Simulation summary

r2SCAN meta-GGA gives La2IrGe (P21/m, no. 11) a cell volume per atom of 25.9 Å³ per atom.
r2SCAN+U gives FeVSbO6 (P42nm, no. 102) a cell volume per atom of 10.6 Å³ per atom.
r2SCAN meta-GGA predicts that TaP (I41md, no. 109) has a cell volume per atom of 15.7 Å³ per atom.
r2SCAN meta-GGA predicts that Ge2BSb (I-42d, no. 122) has a cell volume per atom of 20.1 Å³ per atom.
r2SCAN meta-GGA gives Ti4GeSi3 (P21/m) a cell volume per atom of 15.0 Å³ per atom.
r2SCAN+rVV10 gives ThSiS (I4/mmm, no. 139) a cell volume per atom of 21.7 Å³ per atom.
r2SCAN meta-GGA predicts that PrCuAl2 (R-3m, no. 166) has a cell volume per atom of 19.1 Å³ per atom.
r2SCAN+rVV10 predicts that Zn2SiTe4 (I-42m) has a cell volume per atom of 29.8 Å³ per atom.
HSE06 hybrid DFT gives Sc4In2O9 (P-3c1, no. 165) a cell volume per atom of 12.0 Å³ per atom.
r2SCAN meta-GGA gives HfTiN (P4/nmm, no. 129) a cell volume per atom of 13.6 Å³ per atom.
r2SCAN meta-GGA gives Ti2WO6 (P42/mnm, no. 136) a cell volume per atom of 10.7 Å³ per atom.
r2SCAN+U gives MnAl2O4 spinel (Fd-3m) a cell volume per atom of 9.9 Å³ per atom.